Computed values

Q: What does LDA give for In₅GaN₅As (Cm) (-1% (001) biaxial strain)?
A: The N(E) within ~0.4 eV of EF is 0.074 states/eV per atom.

Task: estimate the PBEsol result for MnRhAu (P4/nmm).
Answer: magnetic moment per atom 1.23 μ_B/atom

Q: What does PBEsol give for MgCd₂Te₃ (C2)?
A: The electron band mass is 0.07 m_0.

Task: estimate the PBEsol result for HgSbP (R3m).
Answer: unit cell dimension a 3.748 Å, c 18.24 Å, D_calc 7.932 g/cm3 and nearest-neighbor distance averaged over all atoms 2.764 Å

Q: What does PBEsol give for KAcFeH₆ (P3m1)?
A: The ΔHf is -0.36 eV per atom.

Q: What does PET-OMAD-S (machine-learned potential) give for Hg3PI3 (Pm) (on the lattice of Hg3AsI3)?
A: The arithmetic mean of the Voigt and Reuss shear moduli is 6.68 GPa, the VRH-averaged elastic modulus E is 17.23 GPa, the νH is 0.290, the longitudinal sound velocity vl (polycrystalline) is 1.865 km/s, the speed of sound (shear waves, polycrystal) is 1.014 km/s and the elastic Debye temperature θD is 101.1 K.

Task: estimate the mBEEF result for Mn₂FeNi₃ (P4/mmm).
Answer: N(E) within ~0.2 eV of EF 0.581 states/eV per atom, electron spin polarization in an energy window around EF -30.73 % and highest spin moment of any atom 3.458 Bohr magnetons

Task: estimate the r²SCAN result for Sc₄In₂AlN₇ (I4mm).
Answer: D_calc 5.532 g/cm3, nearest-neighbor distance averaged over all atoms 2.168 Å, unit cell dimension a 3.195 Å, c 31.43 Å and average nearest-neighbor distance at the 6-coordinate Al site 2.186 Å

Task: estimate the EAM (force field) result for Fe₃CoPt₄ (P4/mmm).
Answer: frequency of the lowest Γ-point optical mode (negative values denote imaginary frequencies) 50.30 cm⁻¹

Task: estimate the PET-MAD-S 1.6 (machine-learned potential) result for Mg4Li3Ge (R-3m).
Answer: frequency of the lowest Γ-point optical mode (negative values denote imaginary frequencies) 89.14 cm⁻¹

Task: estimate the PBEsol result for BaPdS₂ (Cmcm) (-2% (001) biaxial strain).
Answer: strain-induced change in total energy 7.401 meV/atom and ⟨σ∥⟩ (tension positive) -2.416 GPa

Task: estimate the PBEsol result for Ga₄Al₂PSb₅ (P3m1) (+1.5% uniaxial deformation along [11̄00]).
Answer: volume per atom 27.4 Å^3/atom